[DFT (r2SCAN)] GaOTi2 in R3m: mean atomic volume = 13 Å^3/atom
[DFT (r2SCAN)] Pt2InSn in P4/mmm: ρ_calc = 14.28 g/cc, mean nearest-neighbour (NN) spacing = 2.867 Å, lattice parameter a = 4.653 Å, lattice constant c = 3.351 Å, average nearest-neighbor distance at the 12-coordinate Pt site = 3.008 Å
[DFT (PBEsol)] Ca3ZnAg2 in P4/mmm: ρλ along the c-axis = 9.411 10⁻¹⁶ Ω m²
[HSE06+D3] S in Cmcm, at a pressure of 6 GPa: longest center-to-vertex distance in the S coordination polyhedron = 1.851 Å, change in cell volume = -24.74 %
[PET-OMAD-S (machine-learned potential)] Cs4FI3 in Pm-3m: mean atomic volume = 51 Å^3/atom
[r2SCAN+rVV10] Cu8Mn in I4/mmm, using the MnPt8 cell parameters: net magnetic moment μ = 0.5 μB per atom
[SevenNet-0 (machine-learned potential)] AsNbP in C2/m, sheared by +2.4% between the [001] and [010] axes: lowest zone-center optical phonon frequency (negative if imaginary) = 88.05 cm^-1
[DFT (PBEsol)] NaLuS2 in R-3m, -3% biaxial strain in the (0001) plane: lowest zone-center optical phonon frequency (negative if imaginary) = 126.8 cm^-1, average electronic part of the relative permittivity = 5.699, long-wavelength index of refraction (isotropic average) = 2.387, birefringence (n_e − n_o) = -0.357